{"compound": "Mn2Ir", "space_group": "P-1", "method": "r²SCAN", "crystal density [g/cm3]": 12.01, "cohesive energy (E_coh) [eV atom⁻¹]": 4.90, "total density of states (TDOS) at E_F [per eV per atom]": 0.456}
{"compound": "Ge2N", "space_group": "I-4", "method": "r²SCAN", "crystal density [g/cm3]": 5.25, "energy relative to competing phases [meV/atom]": 161, "cohesive energy (E_coh) [eV atom⁻¹]": 4.12, "total density of states (TDOS) at E_F [per eV per atom]": 0.00}
{"compound": "CaCO3", "space_group": "P2_1/c", "method": "r²SCAN", "crystal density [g/cm3]": 3.41, "energy relative to competing phases [meV/atom]": 278, "cohesive energy (E_coh) [eV atom⁻¹]": 5.80, "lab value": "CaCO3 (R-3c): cohesive energy 2849.3 kJ/mol (298.15 K, enthalpy of atomisation at 298 K); CaCO3 (vaterite): density 2.65 g/cm³"}
{"compound": "HfZrSnO6", "space_group": "Pna2_1", "method": "r2SCAN+rVV10", "crystal density [g/cm3]": 7.38, "energy relative to competing phases [meV/atom]": 39, "cohesive energy (E_coh) [eV atom⁻¹]": 6.86}
{"compound": "K2HgTe2", "space_group": "I-42d", "method": "r2SCAN+rVV10", "crystal density [g/cm3]": 4.89, "energy relative to competing phases [meV/atom]": -24, "cohesive energy (E_coh) [eV atom⁻¹]": 2.40}
{"compound": "ScTi3Mo2Al2", "space_group": "P-4m2", "method": "GGA-PBEsol", "crystal density [g/cm3]": 5.59, "energy relative to competing phases [meV/atom]": 78, "total density of states (TDOS) at E_F [per eV per atom]": 0.72}
{"compound": "Ge2VS7", "space_group": "C2/m", "method": "r2SCAN+rVV10", "crystal density [g/cm3]": 3.27, "cohesive energy (E_coh) [eV atom⁻¹]": 3.96}
{"compound": "BiNbO3(O2)", "space_group": "P2_1/c", "method": "r2SCAN+rVV10", "crystal density [g/cm3]": 6.97, "energy relative to competing phases [meV/atom]": 165, "cohesive energy (E_coh) [eV atom⁻¹]": 5.23}